{"formula": "Sb3O7F", "sg": "Cmmm, orthorhombic", "xc": "PW91", "volume per atom [Å^3/atom]": 13}